amorphous In-Ga-Zn oxide (In:Ga:Zn = 1:1:4), O atom (bonded to 1 Ga and 3 Zn; to 1 Ga and 2 Zn without the defect; 2.41 Å from the defect) at an O vacancy holding one H (charge -1; as H on metal; the missing O was bonded to 1 Ga and 2 Zn; nearest metals Zn at 1.6 Å, Zn at 1.7 Å, Zn at 2.1 Å, Zn at 2.2 Å and Zn at 3.3 Å) by r2SCAN (remark: such values missed their lab check; a learned potential made the glass; it may ionize in a larger cell; metals trap two of the electrons, and in HSE06 such forms are almost never as stable as charge +1; includes a lasting rearrangement of the glass) → ¹⁷O quadrupolar coupling constant C_Q 2.01 MHz, η_Q 0.86
polar orthorhombic Hf0.5Zr0.5O2 (space group 29) with cation-site Ca at 3.12% and compensating O vacancies on 1.56% of the O sublattice, (111) film, ε_xx = ε_yy = -1%, single SQS cell (Zr16Hf15CaO63) by r2SCAN+rVV10 → average effective coordination number of O 3.4, mean bond length at O sites 2.131 angstrom
single Ta atom on freestanding pristine monolayer GaS by rev-vdW-DF2 on r2SCAN+rVV10 geometries (remark: the same calculation in r2SCAN+rVV10 missed its lab check) → ΔE_TS for atom permeation, referenced to the gas-phase atom -2.90 eV
ZrO2 in the antipolar Pbca phase with Si substituting on 3.12% of cation sites and uncompensated V_O on 1.56% of O sites, zero stress, one Zr31SiO63 special quasirandom structure (SQS) by r2SCAN (remark: not checked against measurements) → total energy difference with respect to the polar Pca2_1 polymorph 0.0 meV per formula unit
bare Cu(111) surface, reaction HexSH → C6H13S* + H* (by S-H scission; HexSH = hexanethiol), surface cell area 0.88 nm², p = 10 Pa by transition-state theory on r2SCAN+rVV10 (remark: this method missed its lab check on sticking probabilities; assumes that the H is carried off; crowded by its periodic images) → log10 of net reaction events per site per second at 150 °C, disregarding competing reactions 4.4, log10 of net reaction events per site per second at 250 °C, disregarding competing reactions 4.3, log10 of net reaction events per site per second at 350 °C, disregarding competing reactions 4.3, log10 of net reaction events per site per second at 450 °C, disregarding competing reactions 4.3
gaseous Mo(C6H6)(CO)2⁺, doublet, cation of: (benzene)dicarbonylmolybdenum by PBE0-D3(BJ)//ωB97X-D3(BJ) → ΔE_el(doublet → quartet) 0.31 eV
N_O in amorphous In-Ga oxide (In:Ga = 1:2), charge -1, as a nitride ion, with N bonded to Ga at 1.86 Å, Ga at 2.00 Å, In at 2.11 Å, In at 2.24 Å by r2SCAN (remark: a learned potential made the glass) → highest defect-mode frequency in the harmonic, fixed-host approximation 678 cm^-1, net atomic charge of that N from Bader analysis -1.59 e
amorphous Ga-Zn oxide (Ga:Zn = 1:5), Zn atom (bonded to 4 O; to 3 O without the defect; 2.67 Å from the defect) at an O vacancy (charge +2; the missing O was bonded to 1 Ga and 2 Zn; nearest metals Zn at 2.3 Å, Zn at 2.6 Å, Zn at 2.7 Å, Zn at 2.7 Å and Ga at 3.1 Å) by HSE06 on r2SCAN geometries (remark: such values missed their lab check; a learned potential made the glass; includes a lasting rearrangement of the glass) → ⁶⁷Zn NQCC (C_Q) 25.5 MHz